[transition-state theory on HSE06-D3(BJ)//r²SCAN+rVV10] amorphous HfO2 with 6.7 F per nm², reaction Ru(tmm)(CO)3 → Ru(tmm)(CO)2* + CO (Ru(tmm)(CO)3 = tricarbonyl(trimethylenemethane)ruthenium) at a full inhibitor layer of aniline (bound by aniline → aniline*; 3.3 per nm²), less one molecule per cell,, 1.19 nm² cell, gas at 10 Pa (remark: not checked against measurements; one patch of a glass that a learned potential made; the slab has a lower form; with estimated vibrations): Arrhenius parameter E_a for the rate constant from the adsorbed state at 250 °C = 1.94 eV, lg(k/s⁻¹) for the reaction starting from the adsorbed state, 250 °C = -6.0, log10 of the reverse rate constant in s⁻¹ at 250 °C = 8.9, log10 of the reactive uptake coefficient at 250 °C = -17.0
[transition-state theory on r²SCAN+rVV10 (no better than guessing on published processes)] W(110), with half a layer of O in threefold hollows (2×1) versus methylated amorphous SiO2 (a model of SiOCH), with 2.8 Si-CH3 and 1.4 OH per nm², initial uptake of bis(ethylcyclopentadienyl)ruthenium with no inhibitor, precursor at 10 Pa (remark: this method missed its lab check on sticking probabilities; first steps on ideal surfaces, not a film's selectivity; one patch of a glass that a learned potential made; the limits are for a further step that takes 1 s or no time; the slab may have a lower form; this approach missed its lab check on selectivity; uptake on O-covered W may be too high; uptake on SiOCH may be too high): lower limit of the decadic logarithm of the O-covered W/SiOCH uptake rate ratio at 150 °C = 18.8, upper limit of log10 of the uptake rate on O-covered W over that on SiOCH at 150 °C = 22.8